DFT results

[HSE] MgSe₂Zn [P-4m2], strontium-for-magnesium substitution, an ordered alloy (remark: a further charge may be stable): only stable charge state = 0.00 e
[HSE] orthorhombic Sb₂Se₃ [Pnma], potassium interstitial (remark: the carriers may be the host's own; a lower state may be missing; a further charge may be stable; this method missed its lab check): only stable charge state = 1 e
[HSE] bixbyite In₂O₃ [Ia-3], yttrium-for-indium substitution, on the 24d site with 6 O neighbours at a mean 2.19 Å (remark: a further charge may be stable): only stable charge state = 0.00 e
[r2SCAN+rVV10 with HSE06 band edges] rhombohedral Sb₂Te₃, iridium-for-antimony substitution (remark: this method missed its lab check): only stable charge state = 0.00 e
[r2SCAN with HSE06 band edges] Al₃GaP₄ [P-43m], indium-for-aluminum substitution, an ordered alloy: only stable charge state = 0.00 e
[r2SCAN with HSE06 band edges] fluorite CaF₂, argon interstitial (remark: a lower state may be missing): only stable charge state = 0.00 e
[r2SCAN with HSE06 band edges] Ga7AlAs8 [F-43m], B on Ga's site, an ordered alloy, on the 4a site with 4 As neighbours at a mean 2.46 Å: only stable charge state = 0.00 e